According to Boltzmann equation in the hybrid HSE06, AlVO3 (R3c) (temperature: 600) (remark: without scattering by spins) has an average lattice thermal conductivity at 600 K (HSE06) of 7.5 W/mK, a phonon thermal conductivity κph in the direction where it is lowest, from the Boltzmann equation with HSE06 at 600 K of 7.40 W/mK and a lattice thermal conductivity anisotropy ratio κ_max/κ_min at 600 K (BTE, HSE06) of 1.02.

According to HSE, Y7ScO12 (C2/c) has a calculated bandgap energy of 5.54 eV.